Calculated properties

Q: What does HSE06 ΔSCF on r2SCAN+rVV10 geometries give for a surface Ti atom (bonded to 4 O, and to S of the adsorbate; 1.5 Å below the adsorbate-free surface's top heavy atom) beside the adsorbed product of the step OH* + H2S → SH* + H2O on hydroxylated anatase TiO2(001), with 4.7 terminal OH per nm² (coverage 0.78 per nm²) (remark: its lab check passed, but had no case like this; the real surface's full reconstruction is left out; its calibration, in a metal, may not carry over; the product may have lower forms; less sure for a transition metal in a compound)?
A: The core-level Ti 2p3/2 binding energy (from the vacuum level of the adsorbate-free surface, calibrated to one measured line) is 463.16 eV.

Task: estimate the r2SCAN ΔSCF on r2SCAN+rVV10 geometries result for a surface Ti atom (bonded to 5 N, and to O of the adsorbate; 0.2 Å above the adsorbate-free surface's top heavy atom) beside the adsorbed product of the step Ti(OiPr)4 → Ti(OiPr)3* + OiPr* on pristine TiN (100) facet (surface concentration Γ = 0.86 nm⁻²) (remark: its lab check passed, but had no case like this; not fully relaxed in its magnetic state; its calibration, in a metal, may not carry over; the product may have lower forms).
Answer: core-level Ti 2p3/2 binding energy (from the Fermi level, calibrated to one measured line) 454.94 eV